Simulation summary

At the r2SCAN level, Ti3ZrBi2P2 (P-6m2) (at 2.5 GPa) shows a volume change of -2.135 %.
At the PBEsol level, Rb2LiAuH6 (I4/mmm) shows a formation energy from the elements of -0.19 eV/atom.
At the r2SCAN level, hafnium monosilicide (HfSi) (P63/mmc) shows a formation energy from the elements of -0.20 eV/atom. When HfSi (Pnma) is measured, the formation enthalpy is -142 kJ/mol, or -0.737 eV/atom (298 K).
According to MACE-MPA-0 (machine-learned potential), NaMgBiI6 (P312) (remark: without LO-TO splitting) has a maximum zone-center phonon frequency (no LO-TO splitting) of 187 1/cm.